the gas-phase protolysis Al(CH3)3 + HCl → Al(CH3)2Cl + CH4 | PBE0-D3(BJ)//ωB97X-D3(BJ) (remark: the same calculation in ωB97M-V missed its lab check on activation energies) | enthalpic barrier at 298 K from infinitely separated reactants along the singlet reaction path: -17.0 kJ mol⁻¹
clean NiAl(110) surface, C atom (in C2H6ClSi; bonded to 3 H and Si; one of 2 alike) of reacted SiMe2Cl2 (split into C2H6ClSi (on Al and Ni) and Cl (on Al and Ni)), surface coverage 1.08 nm⁻² | r²SCAN ΔSCF on r²SCAN+rVV10 geometries (remark: not checked against measurements; other products may be lower) | core-level C 1s binding-energy shift (relative to C bonded to 3 H and Si in gaseous SiMe2Cl2, after adding the adsorbate-free surface's work function): -1.94 eV | initial-state part of the C 1s shift (relative to C bonded to 3 H and Si in gaseous SiMe2Cl2, after adding the adsorbate-free surface's work function): 0.15 eV | final-state (screening) part of the C 1s shift (relative to C bonded to 3 H and Si in gaseous SiMe2Cl2, after adding the adsorbate-free surface's work function): -2.09 eV
clean GaAs (110), reaction Bi (adatom) + As (top layer) → Bi (top layer) + As (adatom) (an adatom's exchange into the top layer), cell cross-section 1.35 nm² parallel to the surface | r²SCAN+rVV10 (remark: not checked against measurements; a lower path may exist) | activation barrier: 1.57 eV | Ea,rev: 0.72 eV
AlN(0001) surface terminated by NH2 on three quarters of the top Al and by NH3 on the remaining quarter, reaction N-H* + MoO2Cl2 → N-MoO2Cl* + HCl, cell footprint 1.00 nm² | r²SCAN+rVV10 (remark: not checked against measurements; other bonds change too; the adsorbed by-product has given its proton to another atom; the polar slab has an unscreened field) | ΔEr for forming the adsorbed products from the non-interacting reactants: -1.18 eV | reaction energy for desorption of the gaseous product: 0.94 eV
CaF2-type NiSi2, ruthenium substitutional on nickel (RuNi) | DFT (PBEsol) (remark: not checked against measurements) | hydrostatic strain-induced shift in formation energy at ΔV/V = -1.5%: 49 meV | hydrostatic strain-induced shift in formation energy at ΔV/V = +1.5%: -44 meV | formation energy relative to the unstrained crystal at -2% biaxial strain in the (001) plane: 56 meV | formation energy relative to the unstrained crystal at +2% biaxial strain in the (001) plane: -18 meV | change in defect formation energy at -1% strain under uniaxial stress along [100]: 8 meV | change in defect formation energy at +1% strain under uniaxial stress along [100]: -3 meV
amorphous In-Ga-Zn oxide (In:Ga:Zn = 4:2:3), In atom (neighbours O at 2.08, 2.11, 2.16, 2.18 and 2.23 Å; nearest metal In at 3.30 Å; 2.34 Å from the defect) at an O vacancy (charge +1; the missing O was bonded to 4 In; nearest metals In at 2.2 Å, In at 2.3 Å, In at 2.4 Å, In at 2.5 Å and In at 3.2 Å) | HSE06 on r²SCAN geometries (remark: a learned potential made the glass; it may ionize in a larger cell; this form is never the stable one in HSE06) | s-projected atomic spin population (PAW sphere): 0.018 electrons | l = 1 projected spin population in the atom's PAW augmentation sphere: 0.007 electrons | nd↑ − nd↓ in the atom's PAW sphere: 0.004 electrons
cubic Al2Sc in Fd-3m, cubic, aluminum vacancy (VAl) | RPBE (remark: the same calculation in r2SCAN missed its lab check on diffusion in compounds) | diffusion barrier: 0.49 eV | Q (formation plus migration), stoichiometric crystal at 300 °C: 1.88 eV
H-occupied O vacancy in amorphous In-Ga oxide with In:Ga = 1:5, mean over 12 sites with 3 Ga around the site, Fermi level at the conduction band minimum, against ½O2 and ½H2 | HSE06 hybrid DFT (remark: a learned potential made the glass; not checked against measurements; some of its traps are shallow in r2SCAN, and may ionise in a larger cell) | E^f (q = -1): 4.47 eV